Calculated properties

Crystal & Case & Theory & Remark & BE(Mo 3d5/2) relative to the Fermi edge with single-line experimental calibration [eV] & Molybdenum 3d5/2 core-electron binding energy shift (ΔCEBE) from the same level in the substrate [eV] \\
\hline
clean Mo(110) & surface Mo atom (bonded to 10 Mo, and to C of the adsorbate; level with the adsorbate-free surface's top heavy atom) beside the adsorbed product of the step Ru(dmbd)(CO)3 → Ru(dmbd)(CO)2* + CO* (dmbd = 2,3-dimethylbutadiene), at a coverage of 0.89/nm² & PBEsol ΔSCF on r2SCAN+rVV10 geometries & its lab check passed, but had no case like this; the product may have lower forms & 227.72 & -0.17 \\